Computed values

Calculations on Hf3O8Sn in P-43m with PBEsol (remark: doubtful: two programs disagree under PBEsol) yield an elastic stiffness coefficient c11 of 405.0 GPa, an elastic stiffness coefficient c12 of 153.8 GPa and a transverse sound velocity vt of the polycrystalline aggregate of 2.489 km/s.
Calculations on a (11-20)-oriented HgInPSe surface in R3m (thickness t = 10.5 Å) with HISS yield a calculated direct band gap of 1.760 eV.
Calculations on CuNi4 in I4/mmm with PBEsol yield a net spin moment of 0.44 μB/atom.
Calculations on a 2D form of SrI2 (strontium iodide) in R-3m (2L) with mBEEF yield a CBM depth below vacuum of 2.47 eV.
Calculations on a (010)-oriented Al6Cu2RuW surface in Amm2 (thickness t = 6.4 Å) with r²SCAN (remark: doubtful) yield a DOS within ~0.2 eV of EF of 0.411 states/eV per atom.
Calculations on a (10-10)-oriented HfMgSn2 surface in R-3m (thickness t = 4.8 Å) with HSE06 yield a calculated VBM–CBM gap of 0.00 eV.
With r2SCAN+rVV10, we obtain for S8Si3Zr in P-3m1 (remark: doubtful) a hole effective mass (harmonic mean over directions) of 0.412 mₑ.
Calculations on Ba4AsBr5 in Immm with WC yield a me* of 0.46 mₑ.